- PdCuMg4Ge2 (space group P-6m2), -1% uniaxial strain along [1-100]: BEEF-vdW volume per atom 18.5 Å^3/atom
- C10H4Br2N4S4 (space group P2_1/c): r²SCAN+D3(BJ) lowest zone-centre optic mode frequency (negative when imaginary) 30.21 cm^-1